{"compound": "N2(ads) → 2 N(ads) on Ir(100)", "method": "rev-vdW-DF2", "nitrogen–nitrogen distance in the transition structure (bond being broken) [Å]": 1.86, "absolute value of the transition-state imaginary frequency, frozen slab [1/cm]": 515, "Q_ads^TS (Bader, net) [e]": -1.10, "ΔZPE‡ (forward) [eV]": -0.06}